First-principles data

We ran DFT-r2SCAN on Ni3Te (Cmcm) and found that its volume per atom is 13.6 A^3/atom.